1. Si-Si scission by OH⁻(aq) (Si model cluster: Si(SiH3)F2-SiH3), 4 extra explicit H2O, [etchant] = 1 M, associative pathway: ωB97M-V/SMD//B3LYP-D4 (remark: this method missed its lab check) electronic energy change on forming the reactant complex from the isolated reactants -40.9 kJ mol⁻¹, electronic energy of TS1 (Si–O bond formation and 2 H transfers) relative to the separated reactants -26.9 kJ mol⁻¹, electronic energy change on forming the intermediate adduct from the isolated reactants -129.8 kJ mol⁻¹, SCF energy of TS2 relative to the separated reactants, Si-Si bond rupture with H transfer -77.8 kJ mol⁻¹, electronic energy of the post-reactive complex measured from the reactants at infinite separation -238.3 kJ mol⁻¹
2. aqueous cleavage of the Ti-N bond of Ti(OH)3-NHTi(OH)3 (a cluster model of the oxidised surface of a nitride of Ti) by two HF, microsolvated by 3 additional H2O, c(preassociated etchant) = 1 mol/L, entering ligand first adds to the metal center: ωB97M-V/SMD//B3LYP-D4 (remark: this method missed its lab check; includes the metal's uptake of water; the metal may hold too few waters; forms with a further bridge, which can be much lower, were left out) electronic energy change on forming the reactant complex from the isolated reactants -136.9 kJ mol⁻¹
3. HF2⁻-mediated Ga–O bond scission in the Ga2O3 model cluster GaF2(H2O)-OGa(OH)2(H2O) in water, explicit solvation by 3 further H2O, 1 mol dm⁻³ etchant, mechanism in which the metal first coordinates the new ligand: ωB97M-V/SMD//B3LYP-D4 (remark: this method missed its lab check; includes the metal's uptake of water; the metal may hold too few waters; forms with a further bridge, which can be much lower, were left out) electronic energy change on forming the reactant complex from the isolated reactants -122.2 kJ mol⁻¹, electronic energy ΔE of intermediate 1 (bond unbroken, new ligand other than H₂O on the metal centre) with respect to the free reactants -145.0 kJ mol⁻¹
4. wet-etch step in which HF in water breaks the Si-O bond of the SiO2 cluster model SiF3-OSi(OH)3, 2 extra explicit H2O, [etchant] = 1 M, associative pathway: ωB97M-V/SMD//B3LYP-D4 (remark: this method missed its lab check) electronic energy change on forming the reactant complex from the isolated reactants -40.8 kJ mol⁻¹, TS1 electronic energy relative to infinitely separated reactants (Si-F bond forming, H transferring) -33.3 kJ mol⁻¹, electronic energy of INT1 (adduct) relative to the isolated reactants -65.0 kJ mol⁻¹, second-TS electronic energy referenced to the separated reactants, Si-O forms and H transfer -26.6 kJ mol⁻¹, ΔE_elec of INT2 (adduct) vs. separated reactants -64.4 kJ mol⁻¹, relative electronic energy of TS3 (Si–O scission with H transfer, separated reactants = 0) -43.0 kJ mol⁻¹
5. the aqueous cleavage of the Si-O bond of Si(OSiH3)2(OH)-OH (a cluster model of SiO2) by H3PO4 with H3O⁺, 3 further explicit waters, etchant at 1 mol/L, its parts already together, associative path: ωB97M-V/SMD//B3LYP-D4 (remark: this method missed its lab check) electronic energy change on forming the reactant complex from the isolated reactants -51.8 kJ mol⁻¹, electronic energy ΔE of the first TS (formation of the silicon-oxygen bond) with the isolated reactants as zero -10.2 kJ mol⁻¹, electronic energy of INT1 (adduct) relative to the isolated reactants -26.9 kJ mol⁻¹, ΔE_elec of INT2 (adduct) vs. separated reactants -27.3 kJ mol⁻¹, electronic energy change from the isolated reactants to transition state 2 (Si-O bond dissociation) -24.5 kJ mol⁻¹, electronic energy of the post-reactive complex measured from the reactants at infinite separation -56.2 kJ mol⁻¹
6. aqueous cleavage of the Si-O bond of SiF-O at a bridgehead of the cage Si(OSiH2O)3SiH (a cluster model of SiO2) by HF2⁻, 3 extra explicit H2O, [etchant] = 1 M, associative pathway: ωB97M-V/SMD//B3LYP-D4 (remark: this method missed its lab check) electronic energy change on forming the reactant complex from the isolated reactants -30.9 kJ mol⁻¹, electronic energy ΔE of the first TS (formation of the silicon-fluorine bond) with the isolated reactants as zero -23.5 kJ mol⁻¹, electronic energy change on forming the intermediate adduct from the isolated reactants -55.9 kJ mol⁻¹, relative electronic energy of transition state 2 (Si-O scission and H transfer, separated reactants as zero) -29.2 kJ mol⁻¹, electronic energy of the post-reactive complex measured from the reactants at infinite separation -96.0 kJ mol⁻¹
7. Ga–P bond oxidation in Ga(OH)2(H2O)-PH2 (GaP cluster model) by aqueous H2O2, no additional explicit water molecules, 1 M etchant, stepwise oxidation: ωB97M-V/SMD//B3LYP-D4 (remark: this method missed its lab check; includes the metal's uptake of water; the metal may hold too few waters) electronic energy change on forming the reactant complex from the isolated reactants -42.5 kJ mol⁻¹, electronic energy of the first transition state relative to the separated reactants (Ga-O forms, Ga-O breaks and H transfer) 21.0 kJ/mol, electronic energy ΔE of intermediate 1 (bond unbroken, new ligand other than H₂O on the metal centre) with respect to the free reactants -37.5 kJ mol⁻¹, electronic energy of the second transition state (3 hydrogen transfers) with respect to the isolated reactants 54.7 kJ mol⁻¹, ΔEel of INT2 vs. separated reactants (scissile bond intact, new non-aqua ligand on the metal) -17.9 kJ mol⁻¹, electronic energy of the post-reactive complex measured from the reactants at infinite separation -388.3 kJ mol⁻¹
8. the aqueous cleavage of the Si-Ge bond of Si(OH)3-Ge(SiH3)3 (a cluster model of SiGe) by HF, 3 further explicit waters, etchant at 1 mol/L, associative path: ωB97M-V/SMD//B3LYP-D4 (remark: this method missed its lab check) electronic energy change on forming the reactant complex from the isolated reactants -45.8 kJ mol⁻¹, electronic energy ΔE of the first TS (formation of the silicon-fluorine bond) with the isolated reactants as zero -12.2 kJ mol⁻¹, electronic energy of INT1 (adduct) relative to the isolated reactants -34.6 kJ mol⁻¹, electronic energy change from the isolated reactants to transition state 2 (Si-Ge bond dissociation) -21.8 kJ mol⁻¹, electronic energy of IM2 (bond cleaved, new group attached to the centre) with respect to the isolated reactants -47.9 kJ mol⁻¹, electronic energy of the third transition state (hydrogen transfer) with respect to the separated reactants -35.2 kJ mol⁻¹
9. the aqueous cleavage of the Si-N bond of Si(OH)3-NHSi(OH)3 (a cluster model of silicon nitride) by OH⁻ with N(CH3)4⁺, 3 further explicit waters, etchant at 1 mol/L, its parts already together, associative path: ωB97M-V/SMD//B3LYP-D4 (remark: this method missed its lab check) electronic energy change on forming the reactant complex from the isolated reactants -107.2 kJ mol⁻¹, TS1 electronic energy relative to infinitely separated reactants (Si-O bond forming, H transferring) -66.9 kJ mol⁻¹, electronic energy of INT1 (adduct) relative to the isolated reactants -95.9 kJ mol⁻¹, electronic energy change from the isolated reactants to transition state 2 (hydrogen transfer) -57.2 kJ mol⁻¹, ΔE_elec of INT2 (adduct) vs. separated reactants -110.6 kJ mol⁻¹, relative electronic energy of TS3 (Si-N scission, separated reactants set to zero) -102.2 kJ mol⁻¹
10. aqueous-phase scission of the molybdenum–oxygen bond in MoO2(OH)-OMoO2OH (a molecular model for MoO3) by the F⁻ ion, no extra explicit H2O, [etchant] = 1 M, pathway where the new group coordinates to the metal first: ωB97M-V/SMD//B3LYP-D4 (remark: this method missed its lab check; includes the metal's uptake of water; the metal may hold too few waters; with so few waters the separated reactants lie too high, so the etchant seems too reactive; forms with a further bridge, which can be much lower, were left out) electronic energy change on forming the reactant complex from the isolated reactants -118.2 kJ mol⁻¹, TS1 electronic energy relative to infinitely separated reactants (Mo-F bond forming, H transferring) -99.4 kJ mol⁻¹, electronic energy of the intermediate (bond intact, new non-water ligand on the metal) relative to separated reactants -141.8 kJ mol⁻¹, electronic energy of the post-reactive complex measured from the reactants at infinite separation -125.4 kJ mol⁻¹
11. the aqueous cleavage of the Si-N bond of SiCl(OH)2-NHSiH3 (a cluster model of nitride with leftover Cl) by HF2⁻, 3 further explicit waters, etchant at 1 mol/L, associative path: ωB97M-V/SMD//B3LYP-D4 (remark: this method missed its lab check) electronic energy change on forming the reactant complex from the isolated reactants -56.2 kJ mol⁻¹, electronic energy ΔE of the first TS (formation of the silicon-fluorine bond) with the isolated reactants as zero -5.2 kJ mol⁻¹, electronic energy change on forming the intermediate adduct from the isolated reactants -83.1 kJ mol⁻¹, electronic energy change from the isolated reactants to transition state 2 (Si-N bond dissociation) -73.8 kJ mol⁻¹, electronic energy of the post-reactive complex measured from the reactants at infinite separation -128.2 kJ mol⁻¹
12. wet-chemical step in which aqueous OH⁻ breaks the Si-Cl bond on post-halogen-etch silicon (modeled as the cluster Si(SiH3)3-Cl), 4 extra explicit H2O, [etchant] = 1 M, associative pathway: ωB97M-V/SMD//B3LYP-D4 (remark: this method missed its lab check) electronic energy change on forming the reactant complex from the isolated reactants -35.2 kJ mol⁻¹, electronic energy change on forming the intermediate adduct from the isolated reactants -47.2 kJ mol⁻¹, electronic energy change from the separated reactants to the second transition state, in which the Si–Cl bond is cleaved and 2 H transfers take place -45.9 kJ mol⁻¹, electronic energy of the post-reactive complex measured from the reactants at infinite separation -143.6 kJ mol⁻¹
13. cleavage by H3PO4 in water of the Si-O bond linking SiH(CH3)2 and OSiH3 in a cluster model of a silylated oxide or low-k film, microsolvated by 3 additional H2O, c(etchant) = 1 mol/L, direct path without an adduct: ωB97M-V/SMD//B3LYP-D4 (remark: this method missed its lab check) electronic energy change on forming the reactant complex from the isolated reactants -36.2 kJ mol⁻¹, electronic energy of the transition state relative to the separated reactants (Si-O forms, Si-O breaks and 2 H transfers) 36.6 kJ/mol, electronic energy of the post-reactive complex measured from the reactants at infinite separation -39.8 kJ mol⁻¹
14. Si–P bond cleavage of the SiH2(OH)–PH2 cluster (P-doped Si model) by NH2O⁻ in water, 3 extra explicit H2O, [etchant] = 1 M, associative pathway: ωB97M-V/SMD//B3LYP-D4 (remark: this method missed its lab check) electronic energy change on forming the reactant complex from the isolated reactants -79.6 kJ mol⁻¹, electronic energy ΔE of the first TS (formation of the silicon-oxygen bond) with the isolated reactants as zero -47.6 kJ mol⁻¹, electronic energy of INT1 (adduct) relative to the isolated reactants -76.6 kJ mol⁻¹, electronic energy change from the isolated reactants to transition state 2 (Si-P bond dissociation) -57.5 kJ mol⁻¹, electronic energy of IM2 (bond cleaved, new group attached to the centre) with respect to the isolated reactants -75.5 kJ mol⁻¹, electronic energy of the third transition state (hydrogen transfer) with respect to the separated reactants -64.0 kJ mol⁻¹
15. the aqueous cleavage of the B-O bond of B(OH)2-OPO(OH)2 (a cluster model of borophosphosilicate glass) by water (helped by H3PO4), 3 further explicit waters, etchant at 1 mol/L, associative path: ωB97M-V/SMD//B3LYP-D4 (remark: this method missed its lab check) electronic energy change on forming the reactant complex from the isolated reactants -68.9 kJ mol⁻¹
16. the aqueous cleavage of the Si-N bond of Si(OH)3-NHSiH3 (a cluster model of silicon nitride) by water, 1 further explicit water, in pure water, associative path: ωB97M-V/SMD//B3LYP-D4 (remark: this method missed its lab check) electronic energy change on forming the reactant complex from the isolated reactants -34.7 kJ mol⁻¹, electronic energy of TS1 (Si–O bond formation and 2 H transfers) relative to the separated reactants 48.0 kJ mol⁻¹, electronic energy change on forming the intermediate adduct from the isolated reactants -34.8 kJ mol⁻¹, electronic energy change from the isolated reactants to transition state 2 (Si-N bond dissociation) -26.7 kJ mol⁻¹, electronic energy of the post-reactive complex measured from the reactants at infinite separation -59.2 kJ mol⁻¹